Compound  Symmetry  Theory  Electronic DOS at the Fermi energy [per eV per atom]
Y6SbP2S3  C2/m  r2SCAN  0.30
Ba2Ca3Pt4  P2_1/c  r2SCAN  0.37
CaNiIn  Pnma  r2SCAN  0.55
Y6CuAg5  Immm  r2SCAN  0.56
Hf2ZrPd4As4  Pm  r2SCAN  0.087
Ta6WFe5  Cmmm  r2SCAN  0.67
Sc7Rh2Se2  Imm2  r2SCAN  0.66
Zr6RuIn2  P-62m  r2SCAN  1.10
MnRhO4  Cmmm  r²SCAN+U  0.30
Y3Sc3ReTe2  P-62m  r2SCAN  0.66
Ca4Ir  I41/amd  r2SCAN  0.52
Ta4Ni2C  Fd-3m  r2SCAN  0.88
NbFeB2  Pnma  r2SCAN  0.21
LaY2S3  P-3m1  r2SCAN  0.48
Mn3S4  Fd-3m  r2SCAN  0.49
ScSe  P6_3/mmc  r2SCAN  0.27
Ba4Pt2Zn  Cm  r2SCAN  0.64
K2RhBr2Cl4  I4/mmm  r²SCAN+rVV10  0.53
YVGe  P4/nmm  r2SCAN  0.39
Mg3Au4Ga7  C2/m  r2SCAN  0.29
Y6MgNi2  Immm  r2SCAN  1.07
Sr2PtCu3Ge4  P-4m2  r2SCAN  0.44
Sc3Hf5N8  R-3m  r2SCAN  0.23
Ba4MgAg3  Pmm2  r2SCAN  0.75
Hf6PdSb2  P-62m  r2SCAN  0.51
Ba2Pt4GaSb3  P-4m2  r2SCAN  0.55
V5Mn  Imma  r2SCAN  1.07
UOS  P4/nmm  r2SCAN  0.035
Pd12Ga3Sb  P4/mmm  r2SCAN  0.69
V12CrSn3  Pmmm  r2SCAN  0.84
Ba3CaAg2  C2/m  r2SCAN  0.83
NiPd2Pt3  C2/c  r2SCAN  1.08